| Formula | Case | Functional | Remark | Energy relative to the polar Pca21 phase [meV per formula unit] |
|---|---|---|---|---|
| Pbcn-phase Hf0.5Zr0.5O2 supercell with substitutional doping of 6.25 La per 100 cations and 3.12 F per 100 anions | fully relaxed Hf15Zr15La2O62F2 supercell, one special quasi-random structure | r²SCAN+rVV10 | not checked against measurements | 77.2 |